DFT results

Compound; Symmetry; System; Functional; Result; experiment
rhombohedral NaYS2; R-3m, rhombohedral; -; r²SCAN+rVV10; "mass density 3.27 g cm⁻³; signed distance to the hull of all other phases (positive above) -150 meV/atom; cohesive energy per atom 5.06 eV atom⁻¹"; -
tetragonal YTi6Rh3; P4/nmm, tetragonal; -; DFT (r2SCAN); "mass density 6.63 g cm⁻³; signed distance to the hull of all other phases (positive above) 24 meV/atom; cohesive energy per atom 5.43 eV atom⁻¹; DOS at EF 0.72 per eV per atom"; -
EuScF5; Immm; -; DFT (r2SCAN); "mass density 3.95 g cm⁻³; cohesive energy per atom 5.65 eV atom⁻¹"; -
cubic ScNi2Zn; Fm-3m, cubic; -; DFT (r2SCAN); "mass density 7.08 g cm⁻³; cohesive energy per atom 4.10 eV atom⁻¹; DOS at EF 0.69 per eV per atom"; -
monoclinic BaMo(PO4)2; C2/m, monoclinic; -; DFT (r2SCAN); "mass density 4.12 g cm⁻³; signed distance to the hull of all other phases (positive above) -15 meV/atom; cohesive energy per atom 5.69 eV atom⁻¹"; -
triclinic Pb7PtI16; P-1, triclinic; -; rev-vdW-DF2; "mass density 6.07 g cm⁻³; signed distance to the hull of all other phases (positive above) 35 meV/atom"; -
rhombohedral Sr4MgRe2O12; R-3m, rhombohedral; -; DFT (r2SCAN); "mass density 6.58 g cm⁻³; cohesive energy per atom 5.72 eV atom⁻¹"; -
YZr4Si3; Amm2; no spin; DFT (r2SCAN); "mass density 5.53 g cm⁻³; cohesive energy per atom 5.93 eV atom⁻¹; DOS at EF 0.456 per eV per atom"; -
tetragonal Mn2Sb; P4/nmm, tetragonal; -; DFT (r2SCAN); "mass density 6.81 g cm⁻³; signed distance to the hull of all other phases (positive above) -2 meV/atom; cohesive energy per atom 3.17 eV atom⁻¹; DOS at EF 0.53 per eV per atom"; density 7 g/cm³
orthorhombic K7CuSc8Cl16F16; Fmm2, orthorhombic; -; DFT (r2SCAN); "mass density 2.47 g cm⁻³; signed distance to the hull of all other phases (positive above) 18 meV/atom; cohesive energy per atom 4.72 eV atom⁻¹"; -
cubic ZrRh3B; Pm-3m, cubic; -; r²SCAN+rVV10; "mass density 9.90 g cm⁻³; signed distance to the hull of all other phases (positive above) 44 meV/atom; cohesive energy per atom 6.74 eV atom⁻¹; DOS at EF 0.02 per eV per atom"; -
LaAg2In; Fm-3m; -; DFT (PBE); "mass density 8.17 g cm⁻³; cohesive energy per atom 3.27 eV atom⁻¹; DOS at EF 0.40 per eV per atom"; -
cubic ScMoRu2; Fm-3m, cubic; -; r²SCAN+rVV10; "mass density 9.38 g cm⁻³; cohesive energy per atom 6.14 eV atom⁻¹; DOS at EF 0.682 per eV per atom"; -
inverse perovskite Sc3InN; -; -; r²SCAN+rVV10; "mass density 4.99 g cm⁻³; signed distance to the hull of all other phases (positive above) -115 meV/atom; cohesive energy per atom 5.33 eV atom⁻¹; DOS at EF 0.47 per eV per atom"; -
hexagonal ZrTa6B14; P6/m, hexagonal; -; DFT (r2SCAN); "mass density 11.34 g cm⁻³; signed distance to the hull of all other phases (positive above) 53 meV/atom; cohesive energy per atom 7.41 eV atom⁻¹; DOS at EF 0.26 per eV per atom"; -
LaUO4; R-3m; -; DFT (r2SCAN); "mass density 8.71 g cm⁻³; signed distance to the hull of all other phases (positive above) -50 meV/atom; cohesive energy per atom 7.21 eV atom⁻¹"; -